Compound & Space group & Functional & Result \\
\hline
Sc2InYN4 & No. 160 & DFT-r2SCAN & electron effective mass 0.44 m_e \\
TiFeIrZn & No. 216 & MACE-MPA-0 (machine-learned potential) & volume 13.7 Å³/atom \\
La2AsTe & No. 166 & DFT-HSE06 & formation energy -1.89 eV/atom \\
MoP2 & P-6m2 & PET-OMAD-S (machine-learned potential) & highest zone-centre vibration of the computed cell 535.6 cm⁻¹ \\